crystal	symmetry	case	method	remark	result
ordered Hf0.5Zr0.5O2	Pc	substitutional Cr impurity at the Hf site, polar orthorhombic phase, Hf and Zr in alternate (001) planes, charge 0, spin 1, about C1 symmetry, nucleus: Zr with 7 O at 2.04 to 2.33 Å, 3.34 Å from the atom with the most spin	DD-PBE0 on HSE06 geometries	not checked against measurements	quadrupole coupling eQVzz/h of ⁹¹Zr 22.0 MHz
monoclinic ZrO2	P21/c	S on O's site, charge +3, spin 1/2, on the O site with 3 Zr at a mean 2.09 Å, about C1 symmetry, nucleus: Zr with 6 O at 2.03 to 2.30 Å and 1 S at 2.98 Å, 2.98 Å from the atom with the most spin	DFT-HSE06	this charge is never the stable one	quadrupole coupling eQVzz/h of ⁹¹Zr -62.8 MHz; field-gradient asymmetry η 0.63; net spin on the atom (in its Voronoi cell) 0.025 electrons; net s spin on the atom (in its PAW sphere) 0.001 electrons; net p spin on the atom (in its PAW sphere) 0.002 electrons; net d spin on the atom (in its PAW sphere) 0.006 electrons
wurtzite AlN	P63mc	S on N's site next to Zr on Al's site, charge 0, spin 1, about C3v symmetry, nucleus: Zr with 4 N at 2.12 to 2.46 Å and 1 S at 2.43 Å, part of the defect and with the most spin	DFT-HSE06	not checked against measurements	quadrupole coupling eQVzz/h of ⁹¹Zr -7.99 MHz; field-gradient asymmetry η 0.00
zircon-type ZrSiO4	-	substitutional La impurity at the Zr site neighboring a missing O atom, charge 0, spin 1/2, about Cs symmetry, nucleus: Zr with 8 O at 2.10 to 2.28 Å, 3.64 Å from the atom with the most spin	PBEsol on HSE06 geometries	this charge is never the stable one	quadrupole coupling eQVzz/h of ⁹¹Zr 24.5 MHz; net spin on the atom (in its Voronoi cell) 0.013 electrons